Sn2CuAg5 [Fmm2, orthorhombic], Au-for-Ag substitution (site 2 of 5), substitution level 1/20 by HSE06 => density of states within about 0.4 eV of the Fermi level 0.241 states/eV per atom
NiCuSbS3 [P212121, orthorhombic], (010)-oriented surface, 3.7 Å thin film by PBEsol => surface energy 0.6 J/m²
Zn6S5Se [C222, orthorhombic], neutral S vacancy (site 3 of 3), relative to the pure elements, supercell of 24 atoms by r²SCAN => formation energy 4.0 eV
Zn2Fe2OTe3 [P2221, orthorhombic] by BEEF-vdW => density of states within about 0.4 eV of the Fermi level 0.648 states/eV per atom, largest spin moment on one atom 2.566 μB
Pt3Fe2 [Fdd2, orthorhombic], (010)-oriented surface, 9.7 Å thin film by PBEsol (remark: doubtful: the cells may differ in a second way, such as a distortion that only some of them made, so their differences needn't come from the stated change) => surface energy 2.1 J/m²
MoNiO4 [Cmcm, orthorhombic], (110)-oriented surface, 9.4 Å thin film by PBEsol => work function 4.5 eV
ZnCs2S2 [Ibam, orthorhombic], Ba-for-Cs substitution, substitution level 1/12 by HSE06 => calculated gap between filled and empty levels 0.000 eV
Fr2NaAsBr6 [Fm-3m] by PBEsol => mean electron effective mass 0.39 electron masses
Ti3CuAl2 [P2/m] by r²SCAN+D3(BJ)-ATM => density of states within about 0.4 eV of the Fermi level 0.895 states/eV per atom
Al2Ga3In3Sb8 [Cm, monoclinic], Ge-for-Ga substitution (site 1 of 3), substitution level 1/9 by r²SCAN+rVV10+SOC (remark: doubtful: it includes the strain energy of another functional's geometry) => substitution energy 1.0 eV
Sn2Ag4La3Ge2 [C2/m, monoclinic], (110)-oriented surface, 19.4 Å thin film by PBEsol => density of states within about 0.2 eV of the Fermi level 0.480 states/eV per atom
Zn2Ni6C [Fm-3m, cubic], Al-for-Zn substitution, substitution level 1/8 by r²SCAN => lattice constant a 7.226 Å, mean distance from the doped site to its 12 nearest neighbours 2.541 Å, change in volume per atom 0.030 %
Cu2AgAu2Pd2 [C2/m, monoclinic] by EAM (force field) => bulk modulus 153 GPa
Al4Pd3Ca2Ge [P-4m2, tetragonal], Sr-for-Ca substitution, substitution level 1/8 by GAM => density of states within about 0.4 eV of the Fermi level 0.454 states/eV per atom
NiPdPtFe [I-4m2, tetragonal], (100)-oriented surface, 5.7 Å thin film by HSE06 (remark: doubtful: it includes the strain energy of another functional's geometry) => surface energy 1.8 J/m²
GaRhZr4 [I422, tetragonal] by LDA => density of states within about 0.2 eV of the Fermi level 0.917 states/eV per atom
Pt2TiScCa [I-4m2, tetragonal] by PBEsol => formation energy -0.8 eV per atom
CuCo2Ti2 [P4/mbm, tetragonal] by vdW-DF2 => density of states within about 0.4 eV of the Fermi level 0.798 states/eV per atom
BeAgVO4 [I-4], neutral Be interstitial, 35-atom cell by r²SCAN+D3(BJ)-ATM => net spin moment of the cell 2 μB, largest spin moment on one atom 0.764 μB
ScRuGa5 [P4/mmm], Hf substituting for Sc, 1 in 4 by PET-OMat-S (machine-learned potential) => substitution energy 0.5 eV
RhLa2Ge [Amm2, orthorhombic], neutral B in an interstitial position, relative to the pure elements, supercell of 24 atoms by r²SCAN+SOC (remark: doubtful: it includes the strain energy of another functional's geometry) => formation energy 0.0 eV
Ba2Se3 [Cmc21, orthorhombic], (010)-oriented surface, 13.2 Å thin film by PBEsol => calculated band gap 1.4 eV
TlHg2WF6 [Immm, orthorhombic], (001)-oriented surface, 9.7 Å thin film by rev-vdW-DF2 => work function 4.1 eV
Sc5Ru4Ga [P4/mmm] by HSE06 => calculated band gap 0.0 eV
Ga2SSe2 [I41md, tetragonal] by r²SCAN+rVV10 => calculated widest gap near the Fermi level 2.341 eV, calculated gap between filled and empty levels 2.341 eV
InIr8La3 [R3m, rhombohedral], Ga-for-In substitution, substitution level 1/4 by HSE06 => density of states within about 0.4 eV of the Fermi level 0.644 states/eV per atom
Ti3Se4 [P63/m, hexagonal], Rh-for-Ti substitution, substitution level 1/12 by HSE06 => density of states within about 0.4 eV of the Fermi level 0.433 states/eV per atom
2H-NbSe2, Mg-for-Nb substitution, substitution level 1/8 by rev-vdW-DF2 => density of states within about 0.4 eV of the Fermi level 0.640 states/eV per atom
FrScSe2 [P63/mmc], Cs substituting for Fr, 1 in 8 by BEEF-vdW => calculated widest gap near the Fermi level 1.456 eV, calculated gap between filled and empty levels 1.456 eV
MoV2Se6 [C2/m, monoclinic], 2D sheet, 1-layer slab by rVV10 => cleavage energy 0.5 J/m²
NbGe2 [P3212, trigonal], Mo-for-Nb substitution, substitution level 1/9 by r²SCAN => lattice constant a 4.963 Å, lattice constant c 6.763 Å, mean distance from the doped site to its 10 nearest neighbours 2.773 Å, change in volume per atom -0.777 %
InZnLa [P63mc, hexagonal], Pb-for-In substitution, substitution level 1/8 by r²SCAN => density of states within about 0.4 eV of the Fermi level 0.394 states/eV per atom